DFT results

Task: estimate the r2SCAN result for monoclinic Al1 Na1 O8 Si3 (space group C2, No. 5).
Answer: E$_{f}$ -3.0 eV per atom
Experiment gives Al1 Na1 O8 Si3 (low albite, P-1) a formation enthalpy of -3935.1 kJ/mol (298 K, from the elements, adjusted for consistency with phase equilibria).